Simulation summary

* ZnTe, doped with 10^18.62 cm⁻³ As and 10^18.5 cm⁻³ Al, grown at 1000 °C with anion share 0.66: HSE (33% exact exchange) defect and phase energies in mass action log₁₀ of the solubility C<sub>sol</sub> in cm⁻³ 19.24, supersaturation (μ − μ<sub>sat</sub>) -0.383 eV
* CuInSe2 with 30% CuGaSe2, doped with 10^18 cm⁻³ Zn, grown at 600 °C with anion share 1 and copper share 1: VASP (PBEsol with hybrid band edges) (remark: a lower limit) log₁₀ of the solubility C<sub>sol</sub> in cm⁻³ 21.50
* CuGaSe<sub>2</sub> with Li impurities at 10^17.2 cm⁻³, obtained under growth conditions of T = 915 °C, anion share 1 and Cu share 1: VASP (PBEsol with hybrid band edges) (remark: a lower limit) log₁₀ of the solubility C<sub>sol</sub> in cm⁻³ 21.50
* CuGaO<sub>2</sub>:Mg,In ([Mg] = 10^20.5 cm⁻³, [In] = 10^20.5 cm⁻³) grown at 1100 °C (anion share 0.55, Cu share 1): our DFT code (r2SCAN) (remark: a lower limit) log₁₀ of the solubility C<sub>sol</sub> in cm⁻³ 21.50
* ZnTe (dopant: Cu, doping density: 10^19.2/cm³, growth: 850 °C at anion share 1): HSE (33% exact exchange) defect and phase energies in mass action log₁₀ of the solubility C<sub>sol</sub> in cm⁻³ 20.28, supersaturation (μ − μ<sub>sat</sub>) -0.482 eV
* Li-doped (10^19 cm⁻³) CuGaSe<sub>2</sub> alloyed with 40% CuInSe<sub>2</sub> and grown at 950 °C with an anion share of 1 and a Cu share of 1: VASP (PBEsol) (remark: a lower limit) log₁₀ of the solubility C<sub>sol</sub> in cm⁻³ 21.50
* GaSe (dopant: Cd, doping density: 10^16.6/cm³, growth: 700 °C at anion share 0.9): HSE06 defect and phase energies in mass-action equilibrium log₁₀ of the solubility C<sub>sol</sub> in cm⁻³ 16.67, supersaturation (μ − μ<sub>sat</sub>) -0.0244 eV
* CuBr (dopant: Li, doping density: 10^16/cm³, growth: 100 °C at anion share 0.69): VASP (PBEsol with hybrid band edges) (remark: a lower limit) log₁₀ of the solubility C<sub>sol</sub> in cm⁻³ 21.50
* CuInS2, doped with 10^19 cm⁻³ Li, grown at 950 °C with anion share 1 and copper share 1: VASP (PBEsol with hybrid band edges) (remark: a lower limit) log₁₀ of the solubility C<sub>sol</sub> in cm⁻³ 21.50
* CuInSe<sub>2</sub> with Li impurities at 10^18 cm⁻³, obtained under growth conditions of T = 600 °C, anion share 1 and Cu share 0.7: VASP (PBEsol) (remark: a lower limit) log₁₀ of the solubility C<sub>sol</sub> in cm⁻³ 21.50
* GaAs–40% GaP solid solution with 10^16.87 cm⁻³ Be doping, grown at 770 °C (anion share 0.5): HSE (33% exact exchange) defect and phase energies in mass action log₁₀ of the solubility C<sub>sol</sub> in cm⁻³ 19.49, supersaturation (μ − μ<sub>sat</sub>) -1.07 eV
* C-doped InAs–47% GaAs (doping level 10^16.1 cm⁻³) annealed at 400 °C after growth at 500 °C in 10^−1 bar of hydrogen at anion share 0.6: VASP (PBEsol with hybrid band edges) (remark: an upper limit) log₁₀ of the solubility C<sub>sol</sub> in cm⁻³ 10.00